DFT results

bare Cu(111), surface Cu atom (bonded to 9 Cu, and to N of the adsorbate; 0.2 Å above the adsorbate-free surface's top heavy atom) beside intact adsorbed SiH2(NEt2)2, coverage 0.67 per nm² / r2SCAN+rVV10 / shortest bond length Cu-Cu: 2.50 Å / longest bond length Cu-Cu: 2.62 Å / bond length Cu-N (to the adsorbate): 2.24 Å